Computed values

Task: estimate the DFT (r2SCAN) result for BaB2S3O13 (Pnma).
Answer: shear modulus 25 GPa and Young's modulus 60 GPa

Q: What does DFT (r2SCAN) give for HoNiHg (Cmcm)?
A: The shear modulus is 34 GPa and the Young's modulus is 89 GPa.

Q: What does DFT (r2SCAN) give for Co2Tc5 (R-3m)?
A: The shear modulus is 95 GPa and the Young's modulus is 253 GPa.

Task: estimate the DFT (r2SCAN) result for Mn5SiB2 (I4/mcm).
Answer: shear modulus 135 GPa and Young's modulus 318 GPa

Task: estimate the DFT (r2SCAN) result for Zr4ZnC2 (Cmcm).
Answer: shear modulus 95 GPa and Young's modulus 237 GPa

When MgSiO3 (perovskite, Pnma) is measured, the shear modulus is 177 GPa (298 K, Brillouin scattering). When MgSiO3 (phase not stated) is measured, the Young's modulus is 90 GPa (ceramic).
Task: estimate the DFT (r2SCAN) result for MgSiO3 (C2/c).
Answer: shear modulus 50 GPa and Young's modulus 130 GPa

Q: What does DFT (r2SCAN) give for W3Ti (Fm-3m)?
A: The shear modulus is 89 GPa and the Young's modulus is 239 GPa.

Task: estimate the r2SCAN+rVV10 result for In2ZnCu2S5 (I-42d).
Answer: shear modulus 28 GPa and Young's modulus 75 GPa

Task: estimate the DFT (r2SCAN) result for V8NbSc7O32 (C2).
Answer: shear modulus 39 GPa and Young's modulus 108 GPa

Task: estimate the DFT (r2SCAN) result for Ru2SrAs2 (I4/mmm).
Answer: shear modulus 43 GPa and Young's modulus 110 GPa

Task: estimate the r2SCAN+rVV10 result for Ba3ScCO3F7 (Cmcm).
Answer: shear modulus 24 GPa and Young's modulus 65 GPa

Task: estimate the DFT (r2SCAN) result for SrSiTeO6 (P312).
Answer: shear modulus 63 GPa and Young's modulus 162 GPa

Task: estimate the r2SCAN+U result for KMn5(SeO3)6 (C2/c).
Answer: shear modulus 26 GPa and Young's modulus 66 GPa

Task: estimate the DFT (r2SCAN) result for PtFe8 (I4/mmm).
Answer: shear modulus 72 GPa and Young's modulus 192 GPa

Q: What does DFT (r2SCAN) give for Mo4W3Ta2 (P-3m1)?
A: The shear modulus is 126 GPa and the Young's modulus is 328 GPa.

Q: What does DFT (r2SCAN) give for SrSi2O5 (Cmce)?
A: The shear modulus is 83 GPa.

Task: estimate the DFT (r2SCAN) result for SnCu4P10 (R3m).
Answer: shear modulus 59 GPa and Young's modulus 136 GPa

Q: What does r2SCAN+rVV10 give for Ca3Zr2O7 (Cmc21)?
A: The shear modulus is 74 GPa and the Young's modulus is 190 GPa.

Q: What does DFT (PBEsol) give for Mn5B6 (Cmmm)?
A: The shear modulus is 184 GPa and the Young's modulus is 453 GPa.

Q: What does r2SCAN+rVV10 give for SnRhS (P21/c)?
A: The shear modulus is 75 GPa and the Young's modulus is 189 GPa.

Task: estimate the r2SCAN+rVV10 result for VZrGe (I4/mmm).
Answer: shear modulus 87 GPa and Young's modulus 215 GPa

Task: estimate the r2SCAN+rVV10 result for In3Tb10Sb3 (P-62m).
Answer: shear modulus 44 GPa and Young's modulus 109 GPa

Task: estimate the DFT (r2SCAN) result for LiHf3As4 (P2/c).
Answer: shear modulus 65 GPa and Young's modulus 160 GPa

Task: estimate the r2SCAN+U result for Nb3FeNd2Ca2O14 (P2/c).
Answer: shear modulus 94 GPa and Young's modulus 238 GPa